First-principles data

| Crystal | Symmetry | Case | Method | Result |
|---|---|---|---|---|
| Ge3Te4 | No. 12 | - | PET-OMat-S (machine-learned potential) | B0 36 GPa |
| Ti2Mo | I4/mmm | (001) surface, 14.1 Å film | r2SCAN | density of states within about 0.2 eV of the Fermi energy 1.520 states/eV per atom |
| delta′-niobium nitride | No. 194 | substitutional boron on the nitrogen site (B_N), sublattice concentration 1/18 | r2SCAN | a-axis lattice constant 2.987 angstrom; cell length c 5.553 angstrom; average distance from the dopant site to its 6 nearest neighbors 2.218 angstrom; per-atom volume change ΔV/V0 0.650 % |
| VNbO4 | No. 187 | neutral niobium vacancy (Vac_Nb), 24-atom host supercell | optB88-vdW | density of states within about 0.4 eV of the Fermi energy 0.462 states/eV per atom; spin polarization P close to the Fermi level -12.89 %; total spin magnetic moment of the cell 3.009 μB; highest spin moment of any atom 0.723 μB |
| MoCu(110) slab | No. 123 | film thickness 9.0 Å | r²SCAN+SOC | γ_surf 2.59 J m⁻² |
| Ba4AgZn3 | Pmm2 | neutral Ba vacancy (next to 7 Zn), 32-atom cell | r2SCAN | density of states within about 0.4 eV of the Fermi energy 0.910 states/eV per atom |
| Sc2HfNiCu2Al3 | No. 8 | neutral nickel-on-copper antisite defect (Ni_Cu), 27-site supercell, all Δμ = 0 relative to the elemental phases | r2SCAN | ΔEf -0.58 eV |
| VPd2NiGe2(100) slab | No. 11 | film thickness 6.2 Å | HSEsol | computed energy gap 0.00 eV |